First-principles data

formula	symmetry	theory	result
intermetallic WMnIr<sub>2</sub>	P4/mmm, #123	r2SCAN	W 5d contribution to N(E<sub>F</sub>) in states per eV per W atom 0.51; Mn 3d contribution to N(E<sub>F</sub>) in states per eV per Mn atom 0.61; Ir 5d contribution to N(E<sub>F</sub>) in states per eV per Ir atom 0.49
TlCuPuSe2S	P21/m	r2SCAN+rVV10	net magnetic moment μ 0.0 Bohr magnetons per atom
barium zirconium nitride (Ba<sub>5</sub>Zr<sub>2</sub>N<sub>6</sub>)	C2/c, #15	r2SCAN	formation enthalpy -1.1 eV atom⁻¹
intermetallic BaLaRh	R-3m, #166	r2SCAN+rVV10	real part of the relative permittivity at 633 nm 2.1; imaginary permittivity ε″ at 633 nm 13
BaSrAs2	Cm	r2SCAN+rVV10	DOS at E<sub>F</sub> 0.022 per eV per atom
intermetallic MnFe<sub>3</sub>Al	P2<sub>1</sub>/c, #14	r2SCAN	shear modulus G 69.0 GPa; E 174 GPa; Poisson's ratio 0.26; mass density 6.58 g/cm³; K 123 GPa; Ranganathan–Ostoja-Starzewski anisotropy index 2.9
intermetallic Sc<sub>3</sub>PdAl<sub>12</sub>	P4/mmm, #123	r2SCAN	⟨q<sub>Bader</sub>⟩(Sc) 1.26 e; ⟨q<sub>Bader</sub>⟩(Pd) -1.84 e; ⟨q<sub>Bader</sub>⟩(Al) -0.16 e
intermetallic Mg<sub>2</sub>Pt<sub>3</sub>Zn	Cmmm, #65	r2SCAN	absorption cross section per particle volume (C<sub>abs</sub>/V) for a small sphere immersed in water, 400 to 700 nm 19 μm²/μm³; absorption cross section per particle volume (C<sub>abs</sub>/V) for a small sphere immersed in water, 700 to 1350 nm 5.3 μm²/μm³
intermetallic V<sub>2</sub>RhGa	I4/mmm, #139	r2SCAN	shear modulus G 94.7 GPa; E 246 GPa; Poisson's ratio 0.30; mass density 8.48 g/cm³; K 201 GPa; Ranganathan–Ostoja-Starzewski anisotropy index 0.86
OsOF3	Cmcm	r2SCAN+rVV10	formation enthalpy -1.8 eV atom⁻¹
LaTaNbIr2	I-4m2	r2SCAN	V/N 21 Å³ per atom
lithium cerium telluride (LiCeTe<sub>2</sub>)	R-3m, #166	r2SCAN+rVV10 shifted to the HSE06 gap	real part of the refractive index at 589 nm with the electric field perpendicular to c 2.81; c-axis refractive index at 589 nm 2.70